Computed values

PBE0@PBE gives rhombohedral InBPAs (R3m) (remark: doubtful: the step to a band edge, which was taken from another method's bands, may not hold here) a theoretical VBM–CBM gap of 1.41 eV.